Calculated properties

PBE gives ErNi4Au [F-43m, No. 216] a net magnetization of 0.67 μ_B/atom. HSE03 predicts that CoF2 [P42/mnm] (-0.8% biaxial strain in the (001) plane) has a net magnetization of 1.00 μ_B/atom. r²SCAN predicts that the sodium chromium oxide Na$_{2}$CrO$_{3}$ [Fddd] has a net magnetization of 0.00 μ_B/atom. PBE+U gives the magnesium vanadium rhodium oxide Mg$_{3}$VRhO$_{6}$ [R$\bar{3}$c] a net magnetization of 0.18 μ_B/atom. PBE predicts that C15 Co$_{2}$Ta [Fd$\bar{3}$m] ([001] axis strained by +3.6%, remaining dimensions unchanged) has a net magnetization of 0.26 μ_B/atom. PBE gives the Fe-Co-Ni compound Fe$_{2}$Co$_{3}$Ni$_{3}$ [Pmmm] ((001) plane strained biaxially by +4.5%, remaining dimensions unchanged) a net magnetization of 1.57 μ_B/atom. r²SCAN gives monoclinic MnSb$_{2}$S$_{4}$ [C2/m] (under biaxial strain of +1.5% in the (001) plane) a net magnetization of 0.71 μ_B/atom. LDA predicts that the Pt-Fe compound PtFe [R$\bar{3}$m] (+4.5% shear, axes [0001] and [1$\bar{1}$00]) has a net magnetization of 1.52 μ_B/atom. When unstrained PtFe (L1_0, P4/mmm) is measured, the saturation moment per atom is 1.7 μB (approximate value, magnetometry). PBEsol gives the chromium manganese silicide CrMnSi$_{2}$ [Pmn2$_{1}$] a net magnetization of 0.25 μ_B/atom. PBEsol gives the hafnium vanadium oxide Hf$_{3}$VO$_{8}$ [C2/m] (ε_[010] = +1%, uniaxial) a net magnetization of 0.08 μ_B/atom. PBE gives the Pd-Pt-Ni compound Pd$_{2}$Pt$_{3}$Ni$_{3}$ [Pmmm] a net magnetization of 0.42 μ_B/atom. PBEsol gives Fe$_{3}$Li$_{3}$TeO$_{8}$ [R$\bar{3}$m] (ε_[0001] = -0.8%, uniaxial) a net magnetization of 0.87 μ_B/atom. PBE gives FeCo2Ni [Pmmm] a net magnetization of 1.58 μ_B/atom. PBE predicts that Cu2Sb-type AlMnGe has a net magnetization of 0.65 μ_B/atom. Experiment gives it a saturation moment per atom of 0.567 μB (Cu2Sb type, spontaneous moment). PBEsol gives L12 TiCo3 [Pm-3m] (remark: doubtful) a net magnetization of 0.59 μ_B/atom. r²SCAN gives the barium chromium oxide BaCr$_{2}$O$_{4}$ [Pmn2$_{1}$] a net magnetization of 0.00 μ_B/atom. PBE+U gives Rb4NiCr2O6 [C2/m] a net magnetization of 0.00 μ_B/atom. PBE gives alpha-MnTe [P63/mmc] (-3% biaxial strain in the (0001) plane) a net magnetization of 0.00 μ_B/atom. PBEsol predicts that the rubidium manganese selenide Rb$_{2}$MnSe$_{2}$ [Ibam] has a net magnetization of 1.00 μ_B/atom. LDA predicts that Ge2VSbTe5 [P3m1] (+0.8% biaxial strain in the (0001) plane) has a net magnetization of 0.23 μ_B/atom. LDA gives MnMoP$_{2}$Br$_{2}$ [P$\bar{6}$m2] (lattice fixed to that of MoReP$_{2}$Br$_{2}$) a net magnetization of 0.03 μ_B/atom. PBEsol predicts that ErSc [P-6m2] has a net magnetization of 0.95 μ_B/atom. r²SCAN gives the barium cobalt fluoride BaCoF$_{4}$ [Cmc2$_{1}$] a net magnetization of 0.50 μ_B/atom. r²SCAN gives LiCoSbO4 [Imma] a net magnetization of 0.00 μ_B/atom.